Computed values

wurtzite AlN containing 41.7 at.% scandium relative to total cations, zero external stress, random alloy modelled by one Al28Sc20N48 SQS
functional: r2SCAN+rVV10
average Born effective charge of Al perpendicular to the c axis: 2.67 e
mean Born dynamical charge of Al along [0001] or [001] (c axis): 2.81 e
average Born effective charge of Sc perpendicular to the c axis: 3.01 e
mean Born dynamical charge of Sc along [0001] or [001] (c axis): 3.23 e
average Born effective charge of N perpendicular to the c axis: -2.81 e
mean Born dynamical charge of N along [0001] or [001] (c axis): -2.98 e

wurtzite-type AlN with beryllium substituted on 25% and silicon on 25% of the cation sites, zero external stress, random alloy modelled by one Al24Be12Si12N48 SQS
functional: r2SCAN+rVV10
average Born effective charge of Al perpendicular to the c axis: 2.58 e
mean Born dynamical charge of Al along [0001] or [001] (c axis): 2.74 e
average Born effective charge of Be perpendicular to the c axis: 1.79 e
mean Born dynamical charge of Be along [0001] or [001] (c axis): 1.85 e
average Born effective charge of Si perpendicular to the c axis: 3.08 e
mean Born dynamical charge of Si along [0001] or [001] (c axis): 3.24 e

wurtzite Al0.75Sc0.25N doped with Si (6.25% of cation sites), charge-compensated by cation vacancies (2.08% of cation sites), zero external stress, random alloy modelled by one Al32Sc12Si3N48 SQS
functional: r2SCAN+rVV10
average Born effective charge of Al perpendicular to the c axis: 2.62 e
mean Born dynamical charge of Al along [0001] or [001] (c axis): 2.73 e
average Born effective charge of Sc perpendicular to the c axis: 3.00 e
mean Born dynamical charge of Sc along [0001] or [001] (c axis): 3.29 e
average Born effective charge of Si perpendicular to the c axis: 3.20 e
mean Born dynamical charge of Si along [0001] or [001] (c axis): 3.39 e

wurtzite Al0.67Sc0.33N with O on 6.25% of the anion sites and compensating vacancies on 2.08% of the cation sites, stress-free, one quasi-random Al31Sc16N45O3 cell
functional: r2SCAN+rVV10
average Born effective charge of Al perpendicular to the c axis: 2.63 e
mean Born dynamical charge of Al along [0001] or [001] (c axis): 2.74 e
average Born effective charge of Sc perpendicular to the c axis: 3.03 e
mean Born dynamical charge of Sc along [0001] or [001] (c axis): 3.24 e
average Born effective charge of N perpendicular to the c axis: -2.75 e
mean Born dynamical charge of N along [0001] or [001] (c axis): -2.85 e